Simulation summary

| Formula | Symmetry | Theory | Result | observed |
|---|---|---|---|---|
| SnAs2O7 | P2_1/c, #14 | DFT (r2SCAN) | shear modulus 35 GPa; Young's modulus 81 GPa | - |
| Y2O3 | Pn-3m, #224 | DFT (r2SCAN) | formation energy -3.37 eV per atom | Y2O3 (cubic, Ia-3): formation enthalpy -455.4 kcal/mol (298 K) |
| TaWB2 | Amm2, #38 | DFT (r2SCAN) | density 14.91 g/cm³; energy above competing phases -7 meV/atom; cohesive energy 7.72 eV/atom; states at Fermi level 0.33 per eV per atom | - |
| LiSr2Mg2AlN4 | P2_1/c, #14 | DFT (r2SCAN) | volume 13.6 Å³ per atom | - |